formula & space group & case & theory & remark & result \\
\hline
In2Sb2PAs3 & Pmm2 & +2.25% shear strain between [010] and [001] & PBEsol & - & theoretical Eg 0.00 eV \\
SnHfS2Se2 & P2/m & - & LDA & doubtful: it includes the strain energy of another functional's geometry & formation energy -0.89 eV per atom \\
NbTa3Si4 & Pmmm & - & PET-OMat-S (machine-learned potential) & - & bulk modulus K 166 GPa \\
Cu2O & Pn-3m & +0.8% biaxial strain in the (110) plane & rigid-ion Morse (force field) & - & strain energy per atom 0.376 meV per atom; average in-plane stress (tensile positive) 0.589 GPa \\
Ba2ZrTiO6 & Pmm2 & +0.75% uniaxial strain along [001] & PBEsol & - & me* 0.74 m_0 \\
potassium tetrafluoroargentate(II) (K2AgF4) & C2/m & - & PBE & - & minimum distance from Ag to any other atom 2.065 Å \\
Cs2Ge2Cl3Br3 & Cm & - & PET-OMAD-S (machine-learned potential) & - & bulk modulus K 14 GPa \\
ordered Ge0.75Si0.25 & Cm & - & PET-MAD-S 1.6 (machine-learned potential) & - & formation energy 0.00 eV per atom \\
PbZnTe2 & R3m & - & HSE03 & - & theoretical Eg 0.98 eV \\
RhIrO4 & Cmmm & external pressure of 4 GPa & r2SCAN & - & volume per atom 10.4 Å3/atom \\
CaSc2HfO6 & R32 & - & SevenNet-l3i5 (machine-learned potential) & - & volume per atom 12.5 Å3/atom \\
HfTaNb2N4 & P2/m & external pressure of 2.5 GPa & PET-OMat-S (machine-learned potential) & - & volume per atom 11.1 Å3/atom \\
H2MnFeO4 & Pmc21 & - & PBEsol & - & magnetic moment 0.13 μB per atom \\
rorisite (CaFCl) & P4/nmm & at 2.5 GPa & PBEsol & without LO-TO splitting & highest Γ-point phonon frequency 352 cm-1 \\
Be2YN2Cl & P-6m2 & - & GW (G0W0@LDA) & - & theoretical smallest direct gap 3.390 eV \\
ZnBi2Te4 & - & sheet & HSE06 & - & theoretical Eg 1.03 eV \\